| compound | case | functional | force pulling the Ir back (at 18.33 fs) [eV/Å] | force pulling the Ir back (at 34.98 fs) [eV/Å] | force pulling the Ir back (at 52.63 fs) [eV/Å] | force pulling the Ir back (at 71.57 fs) [eV/Å] | force pulling the Ir back (at 95.93 fs) [eV/Å] | force pulling the Ir back (at 123.13 fs) [eV/Å] |
|---|---|---|---|---|---|---|---|---|
| clean (111)-oriented iridium surface | recoil ejection of Ir from the surface, cell 0.76 nm², 0 K, top Ir atom (the highest in the slab, 9 Ir-Ir bonds to the surface) recoiling with 12.25 eV at 25° from the outward normal, azimuth random and open, single trajectory | r²SCAN molecular dynamics | 2.11 | 1.84 | 2.69 | 3.43 | 3.25 | 2.78 |